Computed values

Calculations on TiCu [P63/mmc] with PBEsol yield a crystal density of 6.719 g/cm³, a mean distance to the closest neighbouring atom of 2.658 Å, a unit-cell parameter a of 2.658 Å, a c-axis length of 8.998 Å and an avg. NN distance at the Ti site (12 neighbors) of 2.691 Å. When TiCu (amorphous) is measured, the density is 6.25 g/cm³.

Calculations on spinel zinc thiochromite [Fd-3m] (-1.5% axial strain in the [001] direction) with PBE yield a crystal density of 3.933 g/cm³, a mean distance to the closest neighbouring atom of 2.364 Å, a shortest Cr–neighbor distance in the first coordination shell of 2.396 Å, a maximum distance from Cr to its first-shell neighbors of 2.409 Å and a ⟨ε⊥⟩ of 0.506 %. In experiments on unstrained ZnCr2S4 (kalininite, spinel, Fd-3m), the density is 4.045 g/cm³ (natural mineral with minor Cu, V and Sb, calculated from X-ray cell).

Calculations on PbZnSeTe [P3m1] with PBEsol yield a crystal density of 6.054 g/cm³, a mean distance to the closest neighbouring atom of 2.622 Å, a unit-cell parameter a of 4.315 Å, a c-axis length of 8.149 Å and an avg. NN distance at the Pb site (4 neighbors) of 3.000 Å.

Calculations on AlAg [Pm-3m] with PBEsol yield a crystal density of 6.914 g/cm³, a mean distance to the closest neighbouring atom of 2.760 Å, a unit-cell parameter a of 3.188 Å and an avg. NN distance at the Ag site (8 neighbors) of 2.760 Å.

With r2SCAN, we obtain for RuMo2Si6 [P-3m1] a crystal density of 5.562 g/cm³, a mean distance to the closest neighbouring atom of 2.458 Å, a unit-cell parameter a of 3.660 Å, a c-axis length of 11.87 Å and an avg. NN distance at the Mo site (8 neighbors) of 2.591 Å.

Calculations on CdB4Ge [Pmmm] with r2SCAN yield a crystal density of 5.871 g/cm³, a mean distance to the closest neighbouring atom of 2.069 Å, a unit-cell parameter a of 3.105 Å, a b-axis length of 3.846 Å, a c-axis length of 5.408 Å and an avg. NN distance at the Ge site (12 neighbors) of 2.629 Å.

Calculations on Ti2CS2 [I4/mmm] with r2SCAN+D3(BJ) yield a crystal density of 3.270 g/cm³, a mean distance to the closest neighbouring atom of 2.229 Å, a unit-cell parameter a of 4.048 Å and an avg. NN distance at the Ti site (2 neighbors) of 2.024 Å.

Calculations on PbGeSi [P3m1] with PBEsol yield a crystal density of 6.303 g/cm³, a mean distance to the closest neighbouring atom of 2.516 Å, a unit-cell parameter a of 4.213 Å, a c-axis length of 21.11 Å and an avg. NN distance at the Pb site (4 neighbors) of 2.694 Å.

With PBE, we obtain for CaCd3Zn2O6 [P3m1] a crystal density of 5.347 g/cm³, a mean distance to the closest neighbouring atom of 2.116 Å, a unit-cell parameter a of 3.552 Å, a c-axis length of 34.34 Å and an avg. NN distance at the Ca site (4 neighbors) of 2.214 Å.

With PBEsol, we obtain for calcium disilicide (CaSi2) [P4132] a crystal density of 2.531 g/cm³, a mean distance to the closest neighbouring atom of 2.591 Å, a unit-cell parameter a of 6.321 Å and an avg. NN distance at the Ca site (8 neighbors) of 3.156 Å. As measured, CaSi2 (C12, R-3m) has a density of 2.5 g/cm³.

Calculations on PbZnSe2 [R-3m] with PBEsol yield a crystal density of 7.778 g/cm³, a mean distance to the closest neighbouring atom of 2.768 Å, a unit-cell parameter a of 3.988 Å, a c-axis length of 20.02 Å and an avg. NN distance at the Se site (3 neighbors) of 2.683 Å.

With PBEsol, we obtain for Ga4Te [P-421c] a crystal density of 6.430 g/cm³, a mean distance to the closest neighbouring atom of 2.706 Å, a unit-cell parameter a of 6.173 Å, a c-axis length of 5.510 Å and an avg. NN distance at the Ga site (7 neighbors) of 2.889 Å.

With PBEsol, we obtain for HfMoSi4 [F222] a crystal density of 7.383 g/cm³, a mean distance to the closest neighbouring atom of 2.545 Å, a unit-cell parameter a of 4.788 Å, a b-axis length of 8.403 Å, a c-axis length of 8.649 Å and an avg. NN distance at the Hf site (14 neighbors) of 2.863 Å.

Calculations on InSc2F9 [Cmmm] with PBEsol yield a crystal density of 3.104 g/cm³, a mean distance to the closest neighbouring atom of 2.015 Å, a unit-cell parameter a of 5.741 Å, a b-axis length of 17.23 Å, a c-axis length of 4.064 Å and an avg. NN distance at the In site (6 neighbors) of 2.061 Å.

With PBEsol, we obtain for hafnium germanate (HfGeO4) [P2/c] a crystal density of 7.205 g/cm³, a mean distance to the closest neighbouring atom of 1.913 Å, a unit-cell parameter a of 5.412 Å, a b-axis length of 5.432 Å, a c-axis length of 5.621 Å and a lattice angle β of the conventional cell of 118.5 deg.

With PBEsol, we obtain for cubic cesium manganese fluoride (remark: not the ground state; doubtful) a crystal density of 5.064 g/cm³, a mean distance to the closest neighbouring atom of 2.336 Å and an avg. NN distance at the Mn site (6 neighbors) of 2.157 Å.

With rev-vdW-DF2, we obtain for AuGaO2 [P4mm] a crystal density of 8.525 g/cm³, a mean distance to the closest neighbouring atom of 2.141 Å, a unit-cell parameter a of 4.246 Å, a c-axis length of 3.227 Å and an avg. NN distance at the Au site (4 neighbors) of 2.147 Å.

With rev-vdW-DF2, we obtain for AlB3N2As2 [Pmm2] a crystal density of 3.611 g/cm³, a mean distance to the closest neighbouring atom of 1.633 Å, a unit-cell parameter a of 3.162 Å, a b-axis length of 6.274 Å, a c-axis length of 5.499 Å and a d_avg (As site to first-shell neighbours) of 1.989 Å.

With r2SCAN, we obtain for Hf3VSi8 [C222] a crystal density of 7.428 g/cm³, a mean distance to the closest neighbouring atom of 2.564 Å, a unit-cell parameter a of 8.432 Å, a b-axis length of 8.724 Å, a c-axis length of 4.930 Å and an avg. NN distance at the V site (10 neighbors) of 2.698 Å.

With r2SCAN, we obtain for Al2TaPO8 [P2] a crystal density of 6.053 g/cm³, a mean distance to the closest neighbouring atom of 1.774 Å, a unit-cell parameter a of 4.357 Å, a b-axis length of 5.264 Å, a c-axis length of 4.710 Å and a lattice angle β of the conventional cell of 90.26 deg.

Calculations on Ge5C7 [P3m1] with PBE yield a crystal density of 5.307 g/cm³, a mean distance to the closest neighbouring atom of 1.817 Å, a unit-cell parameter a of 2.951 Å, a c-axis length of 18.56 Å and an avg. NN distance at the C site (4 neighbors) of 1.780 Å.

With PBEsol, we obtain for Au2CuSn [Pmm2] a crystal density of 13.90 g/cm³, a mean distance to the closest neighbouring atom of 2.746 Å, a unit-cell parameter a of 4.390 Å, a b-axis length of 6.111 Å, a c-axis length of 5.131 Å and an avg. NN distance at the Au site (12 neighbors) of 2.912 Å.

Calculations on beta-gallium nitride ((001) biaxial strain, ε = +1.5%) with PBE yield a crystal density of 5.829 g/cm³, a mean distance to the closest neighbouring atom of 1.979 Å, a shortest N–neighbor distance in the first coordination shell of 1.979 Å, a maximum distance from N to its first-shell neighbors of 1.979 Å and an εzz (z normal to the (001) plane) of -1.581 %. In the lab, unstrained GaN (zincblende, F-43m) shows a density of 6.095 g/cm³.

With r2SCAN, we obtain for TaTi2VO8 [Pmmm] a crystal density of 5.856 g/cm³, a mean distance to the closest neighbouring atom of 1.967 Å, a unit-cell parameter a of 2.992 Å, a b-axis length of 6.557 Å, a c-axis length of 6.584 Å and an avg. NN distance at the V site (6 neighbors) of 2.012 Å.